Calculated properties

| Compound | System | Theory | Remark | Standard deviation over sites beside voids of the formation energy (charge 0, as two hydroxyls) [eV] | Standard deviation over sites beside voids of the formation energy (charge 0, as a whole molecule) [eV] |
|---|---|---|---|---|---|
| single H2O inserted as an intact molecule or an OH pair into a low-density (4.75 g/cm³) a-InGaZnO₄ model | Fermi level at the conduction band minimum, against water vapour | DD-PBE0 | a learned potential made the glass; not checked against measurements, and a related check on crystals missed; without dispersion | 0.44 | 0.22 |